the sublimation 1/2 Mn2(C7H12N3)2(C5H5)2(s) → MnC12H17N3(g) (C7H12N3 has SMILES C1CN=C2[N-]CCCN2C1) (crystal of discrete molecules packed in P-1, 1 f.u. in the primitive cell) was studied in r2SCAN+rVV10//rev-vdW-DF2 (remark: the same calculation in rev-vdW-DF2 missed its lab check on differences between like compounds; the crystal's bond lengths may be wrong, to judge by measurements), where its static sublimation energy without vibrational contributions equals 172.0 kJ/mol and its enthalpy of sublimation at 298 K equals 166.5 kJ/mol.

Within r2SCAN+rVV10//rev-vdW-DF2, the sublimation 1/2 Mn2(C9H20N3)2(hmds)2(s) → MnC15H38N4Si2(g) (C9H20N3 has SMILES CCN(CC)C(=[N-])N(CC)CC) (molecular crystal in the P-1 structure, primitive cell of 2 formula units) (remark: the same calculation in rev-vdW-DF2 missed its lab check on differences between like compounds; the crystal's bond lengths may be wrong, to judge by measurements) is found to have a static sublimation energy without vibrational contributions of 227.3 kJ/mol and a heat of sublimation at 298 K (approximated as static energy − 2RT) of 222.3 kJ/mol.

Within r2SCAN-D4//rev-vdW-DF2, solid Re(C10H8N)(CO)3 (C10H8N has SMILES C1=C[N-]C(=C2C=CC=C2)C=C1) (molecular crystal in the P21/c structure, primitive cell of 4 formula units) (remark: the same calculation in rev-vdW-DF2 missed its lab check on differences between like compounds) is found to have a static sublimation energy without vibrational contributions of 118.0 kJ/mol, an enthalpy of sublimation at 298 K of 112.3 kJ/mol and a D4 dispersion correction to the static sublimation energy of 65.3 kJ/mol.

the sublimation Cu4(C6H14PSe2)4(s) → Cu4(C6H14PSe2)4(g) (C6H14PSe2 has SMILES CC(C)P(=[Se])([Se-])C(C)C) (molecular crystal in the P21/c structure, primitive cell of 4 formula units) was studied in PBE0-D4//rev-vdW-DF2 (remark: the same calculation in rev-vdW-DF2 missed its lab check on differences between like compounds), where its static sublimation energy without vibrational contributions equals 212.6 kJ/mol, its heat of sublimation at 298 K (approximated as static energy − 2RT) equals 207.6 kJ/mol and its D4 dispersion correction to the static sublimation energy equals 241.7 kJ/mol.

solid C2H9B3Cl2N4 (SMILES CN(C)B1NB(Cl)NB(Cl)N1) (molecular crystal, space group P-1, 4 formula units per primitive cell) was studied in r2SCAN+rVV10//rev-vdW-DF2 (remark: the same calculation in rev-vdW-DF2 missed its lab check on differences between like compounds), where its static sublimation energy without vibrational contributions equals 102.8 kJ/mol and its enthalpy of sublimation at 298 K equals 97.3 kJ/mol.

Within rev-vdW-DF2, solid Fe(C13H19)2 (C13H19 has SMILES C=C(C)[CH-]C1=CCC2CC1C2(C)C) (molecular crystal, space group P21, 2 formula units per primitive cell) (remark: this method missed its lab check on differences between like compounds; this functional's sublimation energies depend on the pseudopotentials) is found to have a static sublimation energy without vibrational contributions of 131.7 kJ/mol, a heat of sublimation at 298 K (approximated as static energy − 2RT) of 126.8 kJ/mol, a cohesive energy of the crystal relative to unrelaxed molecules of 135.9 kJ/mol and a negative of the monomer deformation energy in the crystal (−E_def) of -4.2 kJ/mol.

Within rev-vdW-DF2, solid Pb(C12H20P)2 (C12H20P has SMILES CC(C)(C)c1ccc(C(C)(C)C)[p-]1) (molecular crystal in P21/c with Z = 8 in the primitive cell, ordered approximant of a disordered structure) (remark: this method missed its lab check on differences between like compounds; this functional's sublimation energies depend on the pseudopotentials) is found to have a static sublimation energy without vibrational contributions of 143.2 kJ/mol, a heat of sublimation at 298 K (approximated as static energy − 2RT) of 138.2 kJ/mol, a cohesive energy of the crystal relative to unrelaxed molecules of 150.2 kJ/mol and a negative of the monomer deformation energy in the crystal (−E_def) of -7.0 kJ/mol.

Within rev-vdW-DF2, solid Dy(bipy)(hfac)3 (molecular crystal, space group P21/c, 8 formula units per primitive cell, an ordered model of a disordered crystal) (remark: this method missed its lab check on differences between like compounds; this functional's sublimation energies depend on the pseudopotentials) is found to have a static sublimation energy without vibrational contributions of 165.6 kJ/mol, a heat of sublimation at 298 K (approximated as static energy − 2RT) of 160.7 kJ/mol, a cohesive energy of the crystal relative to unrelaxed molecules of 180.7 kJ/mol and a negative of the monomer deformation energy in the crystal (−E_def) of -15.1 kJ/mol.

Within r2SCAN+rVV10//rev-vdW-DF2, the sublimation Cu3(C5BrF6N2)3(s) → Cu3(C5BrF6N2)3(g) (C5BrF6N2 has SMILES FC(F)(F)c1n[n-]c(C(F)(F)F)c1Br) (molecular crystal in P21/c with Z = 8 in the primitive cell, ordered approximant of a disordered structure) (remark: the same calculation in rev-vdW-DF2 missed its lab check on differences between like compounds) is found to have a static sublimation energy without vibrational contributions of 218.5 kJ/mol and a heat of sublimation at 298 K (approximated as static energy − 2RT) of 213.6 kJ/mol.

solid Nd(C2H12B2N)3(thf) (C2H12B2N has SMILES [BH3-][N+]([BH3-])(C)C) (molecular crystal, space group Pca21, 8 formula units per primitive cell, an ordered model of a disordered crystal) was studied in r2SCAN-D4//rev-vdW-DF2 (remark: the same calculation in rev-vdW-DF2 missed its lab check on differences between like compounds), where its static sublimation energy without vibrational contributions equals 115.9 kJ/mol, its heat of sublimation at 298 K (approximated as static energy − 2RT) equals 111.0 kJ/mol and its D4 dispersion correction to the static sublimation energy equals 79.2 kJ/mol.

solid Zr(C15H28N3)(NMe2)3 (C15H28N3 has SMILES CN(C)C(=NC1CCCCC1)[N-]C1CCCCC1) (hypothetical molecular crystal isostructural with its titanium counterpart, space group P21/c, 4 formula units per primitive cell) was studied in PBE0-D4//rev-vdW-DF2 (remark: the same calculation in rev-vdW-DF2 missed its lab check on differences between like compounds), where its static sublimation energy without vibrational contributions equals 116.7 kJ/mol, its heat of sublimation at 298 K (approximated as static energy − 2RT) equals 111.8 kJ/mol and its D4 dispersion correction to the static sublimation energy equals 140.1 kJ/mol.

Within r2SCAN-D4//rev-vdW-DF2, solid V(C13H19)2 (C13H19 has SMILES C=C(C)[CH-]C1=CCC2CC1C2(C)C) (molecular solid, space group P212121, 8 formula units in the primitive cell) (remark: the same calculation in rev-vdW-DF2 missed its lab check on differences between like compounds) is found to have a static sublimation energy without vibrational contributions of 116.4 kJ/mol, a heat of sublimation at 298 K (approximated as static energy − 2RT) of 111.4 kJ/mol and a D4 dispersion correction to the static sublimation energy of 89.3 kJ/mol.